Relaxed structures from a DFT study of these cases:
- TiI4 adsorbed on a full inhibitor layer of butanethiol (bound by BuSH → C4H9S* + ½ H2; 6.1 per nm²) on bare Cu(111)
- the reaction [C4H9S]* + TiI4 → I* + [C4H9S]TiI3 at a full inhibitor layer of butanethiol (bound by BuSH → C4H9S* + ½ H2; 6.1 per nm²) on bare Cu(111)
- the reaction TiI4 → TiI3* + I* at a full inhibitor layer of butanethiol (bound by BuSH → C4H9S* + ½ H2; 6.1 per nm²) on bare Cu(111)
- TiI4 adsorbed on a full inhibitor layer of butanethiol (bound by BuSH → C4H9S* + ½ H2; 6.1 per nm²), less one molecule per cell, on bare Cu(111)
- the reaction [C4H9S]* + TiI4 → I* + [C4H9S]TiI3 at a full inhibitor layer of butanethiol (bound by BuSH → C4H9S* + ½ H2; 6.1 per nm²), less one molecule per cell, on bare Cu(111)
- the reaction TiI4 → TiI3* + I* at a full inhibitor layer of butanethiol (bound by BuSH → C4H9S* + ½ H2; 6.1 per nm²), less one molecule per cell, on bare Cu(111)

They can include metastable forms and reference structures, such as a clean host or a free molecule. Learned potentials proposed many of the starting structures, and made any amorphous part.

A slab (C32Cu108H72IS8), relaxed in r2SCAN+rVV10 with the first 54 atoms held:
221
Lattice="13.0813 0 0 -6.5407 11.3288 0 0 0 32.5" pbc="T T F"
Cu 2.907 0 6
Cu 7.267 0 6
Cu 11.628 0 6
Cu 0.727 1.259 6
Cu 5.087 1.259 6
Cu 9.448 1.259 6
Cu -1.454 2.518 6
Cu 2.907 2.518 6
Cu 7.267 2.518 6
Cu 0.727 3.776 6
Cu 5.087 3.776 6
Cu 9.448 3.776 6
Cu -1.454 5.035 6
Cu 2.907 5.035 6
Cu 7.267 5.035 6
Cu -3.634 6.294 6
Cu 0.727 6.294 6
Cu 5.087 6.294 6
Cu -1.454 7.553 6
Cu 2.907 7.553 6
Cu 7.267 7.553 6
Cu -3.634 8.811 6
Cu 0.727 8.811 6
Cu 5.087 8.811 6
Cu -5.814 10.07 6
Cu -1.453 10.07 6
Cu 2.907 10.07 6
Cu 1.454 0 8.056
Cu 5.814 0 8.056
Cu 10.174 0 8.056
Cu -0.727 1.259 8.056
Cu 3.634 1.259 8.056
Cu 7.994 1.259 8.056
Cu 1.454 2.518 8.056
Cu 5.814 2.518 8.056
Cu 10.174 2.518 8.056
Cu -0.727 3.776 8.056
Cu 3.634 3.776 8.056
Cu 7.994 3.776 8.056
Cu -2.907 5.035 8.056
Cu 1.454 5.035 8.056
Cu 5.814 5.035 8.056
Cu -0.727 6.294 8.056
Cu 3.634 6.294 8.056
Cu 7.994 6.294 8.056
Cu -2.907 7.553 8.056
Cu 1.454 7.553 8.056
Cu 5.814 7.553 8.056
Cu -5.087 8.811 8.056
Cu -0.727 8.811 8.056
Cu 3.634 8.811 8.056
Cu -2.907 10.07 8.056
Cu 1.454 10.07 8.056
Cu 5.814 10.07 8.056
Cu 10.885 1.249 10.131
Cu 2.171 1.255 10.119
Cu 6.535 1.25 10.137
Cu -0.002 2.515 10.088
Cu 4.358 2.509 10.102
Cu 8.721 2.512 10.102
Cu 2.183 3.763 10.098
Cu 6.545 3.754 10.103
Cu 10.904 3.757 10.089
Cu -0.01 5.031 10.125
Cu 4.35 5.022 10.133
Cu 8.711 5.023 10.126
Cu -2.184 6.293 10.089
Cu 2.182 6.304 10.109
Cu 6.538 6.295 10.095
Cu -0.004 7.535 10.097
Cu 4.348 7.53 10.117
Cu 8.717 7.537 10.102
Cu -2.188 8.808 10.126
Cu 2.147 8.788 10.121
Cu 6.516 8.797 10.116
Cu -4.369 10.064 10.091
Cu -0.006 10.073 10.101
Cu 4.366 10.058 10.092
Cu -2.181 11.315 10.109
Cu 2.178 11.311 10.079
Cu 6.543 11.305 10.089
Cu 0.728 1.23 12.118
Cu -1.454 2.551 12.141
Cu 0.72 3.722 12.126
Cu 5.089 3.711 12.14
Cu 9.462 3.712 12.135
Cu -1.45 5.028 12.134
Cu 7.29 5.049 12.142
Cu 2.912 5.06 12.146
Cu 5.098 6.329 12.143
Cu -3.633 6.352 12.143
Cu 0.73 6.352 12.146
Cu -1.446 7.496 12.135
Cu 7.28 7.551 12.142
Cu -3.61 8.814 12.133
Cu 2.913 10.052 12.085
Cu 7.264 10.056 12.141
Cu -3.663 11.266 12.124
Cu 5.081 11.26 12.137
Cu 5.146 1.249 12.16
Cu 9.448 1.217 12.167
Cu 2.89 2.568 12.151
Cu 7.296 2.56 12.171
Cu 2.876 7.589 12.222
Cu 0.706 8.823 12.177
Cu 5.101 8.809 12.172
Cu -1.439 10.125 12.17
Cu 0.774 11.274 12.153
S 3.643 1.302 13.843
S 12.33 1.28 13.885
S 1.379 5.03 13.888
S 5.796 4.985 13.886
S 10.104 5.031 13.883
S -0.894 8.772 13.937
S 7.869 1.311 13.983
S 4.082 8.149 14.078
I -5.005 8.85 14.431
H 2.77 10.077 14.746
H 4.511 10.365 14.886
H 0.998 2.338 15.145
C 3.714 9.646 15.089
H 1.134 0.566 15.198
H 9.915 0.916 15.222
H 9.507 2.632 15.156
H -1.111 5.838 15.168
H 3.106 5.999 15.242
H 1.055 8.061 15.188
C 0.442 1.408 15.289
C 9.1 1.632 15.331
H -1.318 4.087 15.333
H 7.538 4.135 15.298
H 3.163 4.232 15.285
C -1.843 5.047 15.344
H 7.503 5.908 15.298
H 4.983 2.501 15.411
C 6.888 5.009 15.38
C 2.501 5.095 15.354
C 0.28 8.811 15.368
H 0.741 9.803 15.359
C 4.214 1.736 15.544
H 5.596 0.133 15.696
H 3.35 2.171 16.054
C 4.749 0.519 16.271
H -2.556 11.062 16.273
H 12.13 0.488 16.63
C -0.313 1.378 16.601
C 1.69 5.105 16.635
C -2.635 5.259 16.62
H 5.351 5.828 16.633
H 1.044 5.991 16.647
H -3.09 6.257 16.605
H -0.94 7.572 16.629
H 5.399 8.023 16.646
C 3.666 9.292 16.566
H 7.922 0.532 16.746
C 8.413 1.511 16.677
H -0.99 2.238 16.659
H 7.611 2.255 16.738
H 5.468 4.082 16.702
H 1.016 4.241 16.659
H 9.613 4.549 16.652
C 6.066 4.999 16.653
H 2.953 8.476 16.724
C -0.488 8.569 16.658
H -1.324 9.272 16.712
H 5.743 9.701 16.964
H 3.264 10.158 17.111
C 5.014 8.907 17.163
H 1.295 0.503 17.712
C 5.187 0.833 17.706
H 5.803 1.738 17.704
H 10.155 0.928 17.798
C 0.627 1.366 17.798
H 1.27 2.252 17.76
H 9.87 2.65 17.782
H 3.245 4.229 17.837
H -0.948 5.802 17.846
H 3.234 5.977 17.849
C 9.364 1.682 17.857
H -1.313 4.098 17.861
H 7.713 4.321 17.856
C -1.779 5.091 17.872
C 2.578 5.099 17.875
C 6.941 5.096 17.899
H 7.474 6.054 17.893
H 1.16 7.952 17.91
C 0.371 8.712 17.911
H 0.891 9.678 17.885
H 5.844 0.03 18.051
H 3.401 1.843 18.44
H 3.427 0.107 18.745
C 4.05 1.005 18.702
C 4.92 8.651 18.66
H 4.204 7.853 18.88
C -0.11 1.32 19.13
H 5.883 8.362 19.085
H 12.359 0.417 19.204
C 8.652 1.571 19.199
H -0.777 2.179 19.242
H 5.638 3.973 19.22
H 1.134 4.204 19.226
H 9.719 4.522 19.245
C 6.144 4.943 19.187
C 1.784 5.082 19.174
C -2.572 5.272 19.159
H -3.052 6.254 19.188
C -0.448 8.602 19.19
H -1.228 9.367 19.221
H 4.575 9.545 19.19
H 8.167 0.596 19.305
H 7.875 2.334 19.299
H 5.377 5.716 19.27
H 1.148 5.966 19.26
H -0.944 7.631 19.257
H 4.436 1.191 19.707
H 0.585 1.323 19.971
H 9.348 1.691 20.031
H 2.444 5.06 20.044
H -1.931 5.186 20.038
H 6.787 5.014 20.067
H 0.175 8.72 20.078

A molecule (C4H9I3STi), relaxed in r2SCAN+rVV10:
18
C4H9I3STi
C 2.714 1.209 0.117
C 1.21 1.255 -0.11
C 0.647 -0.109 -0.503
C -0.851 -0.044 -0.739
S -1.542 -1.697 -1.168
H 3.103 2.187 0.403
H 2.967 0.503 0.911
H 3.238 0.892 -0.787
H 0.974 1.986 -0.891
H 0.707 1.6 0.799
H 1.143 -0.475 -1.407
H 0.855 -0.835 0.289
H -1.114 0.613 -1.571
H -1.358 0.356 0.147
Ti -2.824 -1.798 0.654
I -4.586 0.072 0.609
I -1.354 -1.633 2.758
I -3.928 -4.082 0.49

A slab (C32Cu108H72I4S8Ti), relaxed in r2SCAN+rVV10 with the first 54 atoms held:
225
Lattice="13.0813 0 0 -6.5407 11.3288 0 0 0 30" pbc="T T F"
Cu 2.907 0 6
Cu 7.267 0 6
Cu 11.628 0 6
Cu 0.727 1.259 6
Cu 5.087 1.259 6
Cu 9.448 1.259 6
Cu -1.454 2.518 6
Cu 2.907 2.518 6
Cu 7.267 2.518 6
Cu 0.727 3.776 6
Cu 5.087 3.776 6
Cu 9.448 3.776 6
Cu -1.454 5.035 6
Cu 2.907 5.035 6
Cu 7.267 5.035 6
Cu -3.634 6.294 6
Cu 0.727 6.294 6
Cu 5.087 6.294 6
Cu -1.454 7.553 6
Cu 2.907 7.553 6
Cu 7.267 7.553 6
Cu -3.634 8.811 6
Cu 0.727 8.811 6
Cu 5.087 8.811 6
Cu -5.814 10.07 6
Cu -1.453 10.07 6
Cu 2.907 10.07 6
Cu 1.454 0 8.056
Cu 5.814 0 8.056
Cu 10.174 0 8.056
Cu -0.727 1.259 8.056
Cu 3.634 1.259 8.056
Cu 7.994 1.259 8.056
Cu 1.454 2.518 8.056
Cu 5.814 2.518 8.056
Cu 10.174 2.518 8.056
Cu -0.727 3.776 8.056
Cu 3.634 3.776 8.056
Cu 7.994 3.776 8.056
Cu -2.907 5.035 8.056
Cu 1.454 5.035 8.056
Cu 5.814 5.035 8.056
Cu -0.727 6.294 8.056
Cu 3.634 6.294 8.056
Cu 7.994 6.294 8.056
Cu -2.907 7.553 8.056
Cu 1.454 7.553 8.056
Cu 5.814 7.553 8.056
Cu -5.087 8.811 8.056
Cu -0.727 8.811 8.056
Cu 3.634 8.811 8.056
Cu -2.907 10.07 8.056
Cu 1.454 10.07 8.056
Cu 5.814 10.07 8.056
Cu 2.172 1.249 10.136
Cu 6.53 1.245 10.131
Cu 10.888 1.248 10.14
Cu -0.009 2.505 10.076
Cu 4.359 2.525 10.112
Cu 8.718 2.522 10.104
Cu 6.526 3.746 10.104
Cu 10.894 3.748 10.1
Cu 2.185 3.751 10.094
Cu -0.036 5.026 10.085
Cu 4.356 5.027 10.098
Cu 8.721 5.026 10.106
Cu -2.19 6.303 10.097
Cu 2.184 6.303 10.094
Cu 6.524 6.305 10.103
Cu -0.009 7.546 10.078
Cu 4.359 7.527 10.116
Cu 8.719 7.53 10.107
Cu -2.194 8.804 10.141
Cu 2.172 8.804 10.139
Cu 6.529 8.807 10.134
Cu -4.36 10.064 10.095
Cu 0.001 10.063 10.102
Cu 4.363 10.068 10.097
Cu -2.176 11.314 10.094
Cu 2.183 11.316 10.096
Cu 6.544 11.315 10.102
Cu 5.092 1.279 12.142
Cu 0.724 3.805 12.088
Cu -1.448 5.028 12.123
Cu 2.864 5.03 12.1
Cu 7.279 5.027 12.067
Cu 0.725 6.251 12.089
Cu 5.089 8.778 12.149
Cu -5.807 10.121 12.143
Cu 2.913 10.119 12.14
Cu -3.628 11.266 12.132
Cu 0.735 11.262 12.138
Cu 0.732 1.29 12.154
Cu 9.458 1.268 12.151
Cu -1.432 2.569 12.156
Cu 2.876 2.603 12.185
Cu 7.269 2.58 12.16
Cu 5.089 3.777 12.194
Cu 9.468 3.751 12.175
Cu -3.615 6.306 12.18
Cu 5.089 6.278 12.197
Cu -1.434 7.485 12.153
Cu 2.876 7.455 12.188
Cu 7.266 7.472 12.157
Cu -3.626 8.791 12.157
Cu 0.731 8.767 12.157
Cu -1.445 10.118 12.151
Cu 5.096 11.265 12.152
S 3.563 1.245 13.872
S 7.932 1.264 13.889
S 12.292 1.251 13.911
S -0.797 8.798 13.91
S 3.558 8.811 13.883
S 7.92 8.783 13.892
S 10.043 5.028 14.008
S 5.006 5.026 14.087
H 7.166 4.122 14.719
H 7.187 5.894 14.696
H -0.921 4.145 14.798
H -0.917 5.922 14.779
C 6.609 5.018 15.007
C -1.499 5.038 15.054
H 5.416 0.558 15.238
H 1.043 0.475 15.267
H 9.79 0.612 15.269
C 4.673 1.351 15.348
H 0.911 2.238 15.304
H 5.177 2.318 15.27
H 9.537 2.368 15.288
H -3.568 7.699 15.318
H 0.873 7.807 15.34
H 5.159 7.761 15.315
H -3.319 9.456 15.281
H 5.394 9.522 15.26
H 1.032 9.567 15.271
C 0.344 1.307 15.379
C 9.038 1.398 15.369
C -4.07 8.669 15.385
C 0.319 8.748 15.391
C 4.652 8.728 15.375
C 6.357 5.042 16.501
C -1.879 5.055 16.52
H 3.331 0.265 16.621
C 3.872 1.22 16.627
C 8.232 1.266 16.646
C 3.841 8.876 16.647
H -5.402 9.781 16.646
H -1.082 9.807 16.615
H 3.302 9.832 16.625
H 7.717 0.298 16.652
H 12.046 0.287 16.665
C -0.456 1.219 16.664
H 3.113 2.008 16.669
H 7.446 2.029 16.669
H 11.892 2.033 16.699
H 10.568 4.189 16.743
H -2.491 5.94 16.729
H 7.412 8.049 16.683
H -1.228 8.062 16.717
H 3.08 8.089 16.694
C -4.885 8.814 16.655
C -0.498 8.878 16.661
H 5.744 4.18 16.787
H 5.765 5.927 16.762
H 8.239 4.149 17.024
H 8.269 5.893 16.976
H -0.053 4.16 17.229
H -0.025 5.907 17.216
C 7.659 5.04 17.29
C -0.664 5.045 17.439
H 1.189 0.482 17.838
H 5.567 0.565 17.784
H 9.908 0.643 17.844
H -3.205 9.443 17.841
H 5.526 9.546 17.814
H 1.136 9.662 17.819
C 0.432 1.271 17.904
C 4.756 1.296 17.868
C 9.106 1.388 17.892
H 0.987 2.216 17.917
H 5.238 2.28 17.907
H 9.604 2.365 17.89
H -3.534 7.728 17.933
C -4.018 8.712 17.907
C 4.715 8.813 17.898
C 0.367 8.888 17.918
H 5.198 7.83 17.95
H 0.908 7.938 18.004
I 3.069 5.037 18.603
C 7.423 5.088 18.791
C -1.071 5.063 18.906
H -1.715 4.211 19.142
H 6.827 4.234 19.125
H -1.631 5.971 19.145
H 6.865 5.985 19.069
H -1.013 10.068 19.107
H 3.505 0.076 19.159
H 7.835 0.236 19.224
H 12.186 0.17 19.224
C -0.359 1.121 19.196
C 3.972 1.065 19.151
C 8.316 1.217 19.182
C -4.805 8.932 19.192
C -0.45 9.134 19.178
C 3.925 9.059 19.176
H -5.261 9.925 19.211
H 3.469 10.052 19.175
H 3.179 1.806 19.261
H -1.097 1.92 19.297
H 7.531 1.972 19.264
H 7.474 8.199 19.295
H -1.167 8.327 19.348
H 3.121 8.327 19.285
H 8.359 5.086 19.353
H -0.205 5.022 19.568
H 4.614 1.137 20.032
H 0.297 1.165 20.067
H 8.961 1.309 20.058
H -4.161 8.846 20.07
H 4.562 8.983 20.06
H 0.191 9.196 20.058
Ti 3.031 5.21 21.187
I 1.369 7.009 21.935
I 5.372 5.825 22.028
I 2.277 2.974 22.186

A slab (C32Cu108H72I4S8Ti), relaxed in r2SCAN+rVV10 with the first 54 atoms held:
225
Lattice="13.0813 0 0 -6.5407 11.3288 0 0 0 30" pbc="T T F"
Cu 2.907 0 6
Cu 7.267 0 6
Cu 11.628 0 6
Cu 0.727 1.259 6
Cu 5.087 1.259 6
Cu 9.448 1.259 6
Cu -1.454 2.518 6
Cu 2.907 2.518 6
Cu 7.267 2.518 6
Cu 0.727 3.776 6
Cu 5.087 3.776 6
Cu 9.448 3.776 6
Cu -1.454 5.035 6
Cu 2.907 5.035 6
Cu 7.267 5.035 6
Cu -3.634 6.294 6
Cu 0.727 6.294 6
Cu 5.087 6.294 6
Cu -1.454 7.553 6
Cu 2.907 7.553 6
Cu 7.267 7.553 6
Cu -3.634 8.811 6
Cu 0.727 8.811 6
Cu 5.087 8.811 6
Cu -5.814 10.07 6
Cu -1.453 10.07 6
Cu 2.907 10.07 6
Cu 1.454 0 8.056
Cu 5.814 0 8.056
Cu 10.174 0 8.056
Cu -0.727 1.259 8.056
Cu 3.634 1.259 8.056
Cu 7.994 1.259 8.056
Cu 1.454 2.518 8.056
Cu 5.814 2.518 8.056
Cu 10.174 2.518 8.056
Cu -0.727 3.776 8.056
Cu 3.634 3.776 8.056
Cu 7.994 3.776 8.056
Cu -2.907 5.035 8.056
Cu 1.454 5.035 8.056
Cu 5.814 5.035 8.056
Cu -0.727 6.294 8.056
Cu 3.634 6.294 8.056
Cu 7.994 6.294 8.056
Cu -2.907 7.553 8.056
Cu 1.454 7.553 8.056
Cu 5.814 7.553 8.056
Cu -5.087 8.811 8.056
Cu -0.727 8.811 8.056
Cu 3.634 8.811 8.056
Cu -2.907 10.07 8.056
Cu 1.454 10.07 8.056
Cu 5.814 10.07 8.056
Cu 2.172 1.248 10.138
Cu 6.53 1.244 10.132
Cu 10.888 1.246 10.138
Cu -0.008 2.503 10.072
Cu 4.36 2.522 10.114
Cu 8.72 2.521 10.101
Cu 2.186 3.747 10.091
Cu 6.526 3.745 10.101
Cu 10.894 3.749 10.094
Cu -0.034 5.024 10.082
Cu 4.358 5.025 10.097
Cu 8.72 5.025 10.104
Cu -2.188 6.302 10.093
Cu 2.186 6.3 10.09
Cu 6.525 6.304 10.1
Cu -0.007 7.545 10.074
Cu 4.36 7.525 10.112
Cu 8.721 7.528 10.1
Cu -2.19 8.804 10.135
Cu 2.172 8.802 10.135
Cu 6.532 8.806 10.13
Cu -4.358 10.065 10.091
Cu 0.004 10.064 10.1
Cu 4.366 10.068 10.092
Cu -2.176 11.314 10.094
Cu 2.182 11.315 10.093
Cu 6.545 11.314 10.101
Cu 5.093 1.275 12.146
Cu 9.454 1.265 12.15
Cu -1.433 2.57 12.144
Cu 0.726 3.802 12.084
Cu -1.447 5.028 12.118
Cu 2.865 5.026 12.094
Cu 7.277 5.026 12.066
Cu 0.727 6.249 12.084
Cu -1.432 7.483 12.148
Cu -3.623 8.789 12.144
Cu 5.093 8.777 12.138
Cu -5.804 10.118 12.139
Cu -1.442 10.115 12.147
Cu 2.915 10.116 12.128
Cu -3.626 11.265 12.131
Cu 0.737 11.259 12.138
Cu 0.731 1.288 12.153
Cu 2.877 2.598 12.188
Cu 7.27 2.58 12.153
Cu 9.467 3.749 12.171
Cu 5.09 3.774 12.194
Cu -3.614 6.304 12.173
Cu 5.092 6.277 12.194
Cu 2.877 7.451 12.181
Cu 7.27 7.471 12.15
Cu 0.731 8.764 12.152
Cu 5.097 11.264 12.151
S 3.565 1.24 13.878
S 7.91 1.26 13.888
S 12.281 1.258 13.903
S -0.797 8.792 13.907
S 3.563 8.804 13.867
S 7.927 8.78 13.883
S 10.046 5.023 14
S 5.021 5.026 14.083
H 7.193 4.14 14.706
H 7.186 5.913 14.724
H -0.909 4.144 14.777
H -0.931 5.922 14.806
C 6.62 5.021 15.012
C -1.5 5.021 15.054
H 5.424 9.474 15.233
H 1.024 0.449 15.253
H 5.414 0.567 15.258
H 9.76 0.574 15.264
H 0.89 2.213 15.334
H 5.136 2.321 15.317
H 9.519 2.332 15.306
H -3.534 7.692 15.277
H 5.168 7.715 15.266
H 0.892 7.787 15.304
C 4.674 8.687 15.344
H -3.302 9.452 15.263
H 1.051 9.549 15.253
C 0.324 1.278 15.38
C 4.653 1.342 15.375
C 9.014 1.364 15.373
C -4.044 8.656 15.362
C 0.34 8.728 15.373
C -1.889 4.992 16.518
C 6.358 5.004 16.504
H 3.33 0.203 16.624
H 12.001 0.227 16.608
H 7.69 0.251 16.644
C 3.846 1.172 16.647
C 8.205 1.219 16.648
C -4.849 8.775 16.641
C 3.874 8.827 16.624
H 3.343 9.787 16.618
C -0.493 1.153 16.651
H 3.066 1.94 16.695
H 7.421 1.984 16.68
H 11.862 1.972 16.707
H 10.582 4.103 16.716
H -2.528 5.854 16.742
H -1.204 8.036 16.698
H 3.107 8.046 16.666
H 7.456 8.002 16.665
C -0.459 8.839 16.657
H -5.375 9.737 16.651
H -1.023 9.78 16.651
H 5.758 4.125 16.764
H 5.75 5.872 16.784
H 8.26 4.139 16.998
H 8.243 5.884 17.038
H -0.042 4.137 17.224
H -0.068 5.886 17.238
C 7.654 4.999 17.303
C -0.68 5.001 17.444
H 1.139 0.364 17.812
H 5.544 0.54 17.814
H 9.89 0.589 17.829
H -3.176 9.42 17.831
H 5.573 9.468 17.784
H 1.196 9.561 17.83
C 0.374 1.144 17.907
C 4.719 1.255 17.897
C 9.081 1.325 17.894
H 5.181 2.248 17.947
H 9.57 2.307 17.91
H -3.454 7.693 17.874
H 0.969 7.83 17.92
H 5.234 7.754 17.901
C -3.967 8.663 17.882
C 4.758 8.741 17.865
C 0.427 8.783 17.898
H 0.921 2.091 17.987
I 3.039 4.999 18.591
C 7.404 4.96 18.803
C -1.095 4.984 18.909
H -1.666 4.081 19.142
H 6.835 4.07 19.081
H -1.731 5.842 19.144
H 6.815 5.822 19.127
C 3.975 8.973 19.149
H 5.523 11.313 19.102
H 7.839 0.129 19.215
C -0.443 0.91 19.17
C 3.935 0.997 19.177
C 8.301 1.12 19.186
C -4.75 8.818 19.178
C -0.365 8.953 19.187
H -5.249 9.79 19.224
H -0.89 9.911 19.205
H 3.518 9.967 19.161
H -3.038 11.321 19.181
H 3.114 1.709 19.282
H 11.933 1.727 19.339
H 7.503 1.859 19.286
H 7.563 8.048 19.267
H -1.113 8.163 19.293
H 3.174 8.24 19.254
H 8.336 4.955 19.373
H -0.231 5.013 19.574
H 0.2 0.843 20.048
H -4.095 8.739 20.048
H 4.616 8.891 20.03
H 4.57 1.092 20.06
H 8.95 1.209 20.059
H 0.287 8.909 20.061
Ti 2.991 4.858 21.179
I 1.381 3.017 21.942
I 5.346 4.325 22.04
I 2.17 7.083 22.15

A slab (C32Cu108H72I4S8Ti, net moment 0.4 μB), relaxed in r2SCAN+rVV10 with the first 54 atoms held:
225
Lattice="13.0813 0 0 -6.5407 11.3288 0 0 0 30" pbc="T T F"
Cu 2.907 0 6
Cu 7.267 0 6
Cu 11.628 0 6
Cu 0.727 1.259 6
Cu 5.087 1.259 6
Cu 9.448 1.259 6
Cu -1.454 2.518 6
Cu 2.907 2.518 6
Cu 7.267 2.518 6
Cu 0.727 3.776 6
Cu 5.087 3.776 6
Cu 9.448 3.776 6
Cu -1.454 5.035 6
Cu 2.907 5.035 6
Cu 7.267 5.035 6
Cu -3.634 6.294 6
Cu 0.727 6.294 6
Cu 5.087 6.294 6
Cu -1.454 7.553 6
Cu 2.907 7.553 6
Cu 7.267 7.553 6
Cu -3.634 8.811 6
Cu 0.727 8.811 6
Cu 5.087 8.811 6
Cu -5.814 10.07 6
Cu -1.453 10.07 6
Cu 2.907 10.07 6
Cu 1.454 0 8.056
Cu 5.814 0 8.056
Cu 10.174 0 8.056
Cu -0.727 1.259 8.056
Cu 3.634 1.259 8.056
Cu 7.994 1.259 8.056
Cu 1.454 2.518 8.056
Cu 5.814 2.518 8.056
Cu 10.174 2.518 8.056
Cu -0.727 3.776 8.056
Cu 3.634 3.776 8.056
Cu 7.994 3.776 8.056
Cu -2.907 5.035 8.056
Cu 1.454 5.035 8.056
Cu 5.814 5.035 8.056
Cu -0.727 6.294 8.056
Cu 3.634 6.294 8.056
Cu 7.994 6.294 8.056
Cu -2.907 7.553 8.056
Cu 1.454 7.553 8.056
Cu 5.814 7.553 8.056
Cu -5.087 8.811 8.056
Cu -0.727 8.811 8.056
Cu 3.634 8.811 8.056
Cu -2.907 10.07 8.056
Cu 1.454 10.07 8.056
Cu 5.814 10.07 8.056
Cu 2.172 1.248 10.137
Cu 6.531 1.244 10.131
Cu 10.889 1.247 10.139
Cu -0.008 2.504 10.076
Cu 4.358 2.523 10.112
Cu 8.719 2.521 10.103
Cu 2.185 3.749 10.094
Cu 6.525 3.745 10.103
Cu 10.894 3.747 10.098
Cu -0.036 5.025 10.085
Cu 4.356 5.025 10.098
Cu 8.72 5.025 10.106
Cu -2.19 6.301 10.095
Cu 2.184 6.302 10.093
Cu 6.523 6.304 10.102
Cu -0.008 7.545 10.077
Cu 4.358 7.527 10.116
Cu 8.719 7.529 10.104
Cu -2.193 8.804 10.139
Cu 2.171 8.803 10.139
Cu 6.529 8.806 10.134
Cu -4.36 10.064 10.095
Cu 0.002 10.063 10.103
Cu 4.364 10.067 10.097
Cu -2.176 11.313 10.094
Cu 2.183 11.314 10.096
Cu 6.544 11.313 10.103
Cu 5.094 1.277 12.141
Cu 9.459 1.267 12.149
Cu 0.724 3.803 12.088
Cu -1.448 5.027 12.122
Cu 2.864 5.028 12.1
Cu 7.278 5.026 12.067
Cu 0.725 6.25 12.089
Cu -1.434 7.482 12.15
Cu 5.091 8.777 12.15
Cu -5.807 10.12 12.145
Cu 2.913 10.118 12.139
Cu -3.627 11.265 12.133
Cu 0.735 11.261 12.14
Cu 0.731 1.289 12.155
Cu -1.432 2.569 12.153
Cu 2.876 2.602 12.185
Cu 7.269 2.58 12.158
Cu 9.467 3.75 12.175
Cu 5.089 3.776 12.193
Cu -3.615 6.305 12.178
Cu 5.089 6.278 12.196
Cu 2.875 7.454 12.188
Cu 7.266 7.471 12.155
Cu -3.625 8.79 12.153
Cu 0.73 8.765 12.158
Cu -1.444 10.117 12.152
Cu 5.097 11.264 12.152
S 3.568 1.244 13.869
S 7.931 1.264 13.887
S 12.287 1.256 13.909
S -0.801 8.79 13.907
S 3.558 8.81 13.879
S 7.922 8.781 13.889
S 10.044 5.029 14.004
S 5.012 5.025 14.083
H 7.172 4.122 14.715
H 7.191 5.895 14.694
H -0.924 4.141 14.798
H -0.917 5.918 14.781
C 6.614 5.019 15.005
C -1.501 5.035 15.054
H 5.415 0.558 15.239
H 1.037 0.473 15.262
H 9.785 0.607 15.27
C 4.672 1.351 15.349
H 0.907 2.237 15.305
H 5.175 2.318 15.271
H 9.534 2.364 15.288
H -3.568 7.703 15.319
H 0.87 7.805 15.34
H 5.155 7.758 15.313
H -3.322 9.46 15.282
H 5.391 9.519 15.258
H 1.026 9.566 15.267
C 0.339 1.305 15.378
C 9.034 1.394 15.37
C -4.072 8.672 15.385
C 0.315 8.745 15.389
C 4.649 8.726 15.374
C 6.362 5.041 16.498
C -1.886 5.051 16.519
H 3.329 0.263 16.621
C 3.869 1.219 16.627
C 8.226 1.263 16.645
C 3.836 8.874 16.645
H -5.406 9.784 16.645
H -1.087 9.806 16.612
H 3.298 9.831 16.623
H 7.712 0.294 16.652
H 12.041 0.282 16.661
C -0.462 1.215 16.661
H 3.11 2.007 16.669
H 7.441 2.026 16.667
H 11.885 2.029 16.696
H 10.56 4.185 16.738
H -2.499 5.936 16.726
H -1.234 8.061 16.714
H 3.076 8.088 16.691
H 7.408 8.052 16.681
C -4.889 8.817 16.654
C -0.504 8.877 16.657
H 5.749 4.18 16.785
H 5.77 5.926 16.762
H 8.244 4.147 17.015
H 8.275 5.892 16.969
H -0.064 4.155 17.231
H -0.035 5.902 17.219
C 7.666 5.038 17.284
C -0.674 5.04 17.441
H 1.183 0.479 17.837
H 5.563 0.566 17.786
H 9.902 0.639 17.844
H -3.209 9.446 17.841
H 5.521 9.54 17.815
H 1.131 9.659 17.818
C 0.425 1.267 17.902
C 4.752 1.297 17.869
C 9.1 1.384 17.891
H 0.978 2.212 17.918
H 5.233 2.282 17.906
H 9.599 2.361 17.889
H -3.538 7.73 17.931
H 5.189 7.825 17.949
C -4.022 8.714 17.906
C 4.709 8.809 17.897
C 0.36 8.886 17.916
H 0.899 7.935 18.004
I 3.043 5.044 18.571
C 7.434 5.085 18.785
C -1.084 5.057 18.906
H -1.73 4.206 19.14
H 6.84 4.232 19.121
H -1.643 5.966 19.145
H 6.877 5.982 19.066
H -1.021 10.069 19.1
H 3.5 0.079 19.16
H 7.829 0.234 19.224
H 12.177 0.162 19.219
C -0.368 1.115 19.192
C 3.968 1.068 19.151
C 8.31 1.215 19.182
C -4.809 8.932 19.192
C -0.46 9.135 19.174
C 3.918 9.054 19.174
H -5.266 9.925 19.211
H 3.461 10.047 19.174
H 3.175 1.811 19.26
H 11.974 1.913 19.294
H 7.526 1.97 19.264
H 8.372 5.084 19.345
H 7.47 8.199 19.294
H -1.177 8.329 19.343
H 3.115 8.321 19.283
H -0.219 5.016 19.568
H 4.609 1.141 20.032
H 0.286 1.159 20.065
H 8.956 1.306 20.057
H -4.165 8.847 20.069
H 4.554 8.978 20.058
H 0.18 9.195 20.055
Ti 3.002 5.21 21.174
I 1.333 7.005 21.947
I 5.366 5.827 21.974
I 2.217 2.972 22.166
